r2SCAN meta-GGA predicts that Y$_{2}$CuO$_{4}$ (I4/mmm) has a hole mass (in the ab plane) of 0.32 m_e.
r2SCAN+rVV10 gives Li2NpSnCl8 (P-1) a hole mass (at 4° from c) of 0.62 m_e, a hole mass (at 16° from [1−10]) of 2.6 m_e and a hole mass (at 12° from [110]) of 9.3 m_e.
r2SCAN meta-GGA predicts that HgZn2S3 (Fdd2) has a hole mass (along a) of 0.62 m_e, a hole mass (along c) of 0.81 m_e and a hole mass (along b) of 1.2 m_e.
r2SCAN+rVV10 predicts that K2BaGeSe4 (I-42m) has a hole mass (in the ab plane) of 1.0 m_e and a hole mass (along c) of 2.4 m_e.
r2SCAN meta-GGA gives Li$_{2}$WO$_{3}$(TeO$_{3}$) (P2$_{1}$/c) a hole mass (at 6° from the normal to the bc plane) of 1.1 m_e, a hole mass (at 6° from c) of 1.9 m_e and a hole mass (along b) of 4.5 m_e.
r2SCAN+rVV10 predicts that Cs$_{3}$TmSc$_{2}$Te$_{6}$ (C2/m) has a hole mass (along a) of 0.34 m_e, a hole mass (along b) of 0.34 m_e and a hole mass (normal to the ab plane) of 3.0 m_e.
r2SCAN+rVV10 predicts that ordered Cs$_{2.5}$Na$_{0.5}$As (P6$_{3}$/mmc) has a hole mass (in the ab plane) of 2.4 m_e and a hole mass (along c) of 6.0 m_e.
r2SCAN+rVV10 gives Ga(NH3)2Cl3 (C2/m) a hole mass (along b) of 1.7 m_e, a hole mass (at 4° from the normal to the bc plane) of 4.3 m_e and a hole mass (at 4° from c) of 39 m_e.
r2SCAN+rVV10 gives HfGeSe$_{6}$ (C2/m) a hole mass (at 17° from c) of 0.27 m_e, a hole mass (along b) of 0.46 m_e and a hole mass (at 17° from the normal to the bc plane) of 3.8 m_e.
r2SCAN+rVV10 gives Tl$_{2}$Ce$_{2}$PaS$_{6}$ (C2/m) a hole mass (at 2° from a) of 8.2 m_e and a hole mass (along b) of 8.6 m_e.
r2SCAN+U predicts that CaLaMo$_{2}$O$_{6}$ (Pm) has a hole mass (along [101]) of 2.4 m_e, a hole mass (along b) of 20 m_e and a hole mass (at 2° from [10−1]) of 38 m_e.
r2SCAN+rVV10 gives C$_{9}$H$_{3}$N$_{3}$ (P2$_{1}$) a hole mass (at 2° from a) of 3.4 m_e, a hole mass (along b) of 4.5 m_e and a hole mass (at 2° from the normal to the ab plane) of 9.6 m_e.